According to r2SCAN+rVV10, Sc2CSb [P63/mmc] has a magnetic moment per atom of 0.00 μB per atom.

At the r²SCAN level, Ca3BN3 [No. 123] shows a magnetic moment per atom of 0.00 μB per atom.

At the r²SCAN level, HfGe2 [No. 63] shows a magnetic moment per atom of 0.00 μB per atom.

At the r²SCAN level, AgPdMg2 [No. 123] shows a magnetic moment per atom of 0.00 μB per atom.

At the r²SCAN level, ordered Hf0.25Ti0.75 [No. 194] shows a magnetic moment per atom of 0.00 μB per atom.

Measurements on Fe1.5Ge (alloy, Ni2In type, P63/mmc) find a saturation moment per atom of 0.84 μB. According to r²SCAN, Fe3Ge2 [No. 166] has a magnetic moment per atom of 0.00 μB per atom.

According to r2SCAN+rVV10, Bi2TeS2 [No. 160] has a magnetic moment per atom of 0.00 μB per atom.

According to r²SCAN, Ag3LiO2 [No. 72] has a magnetic moment per atom of 0.00 μB per atom.

At the rev-vdW-DF2 level, CuLuSb2 [No. 129] shows a magnetic moment per atom of 0.00 μB per atom.

According to r²SCAN, Ca3Si4P6 [P21/m] has a magnetic moment per atom of 0.00 μB per atom.

At the r²SCAN level, Rh4NiSi2 [No. 166] shows a magnetic moment per atom of 0.20 μB per atom.

At the r²SCAN level, Al2ZrGe [No. 119] shows a magnetic moment per atom of 0.00 μB per atom.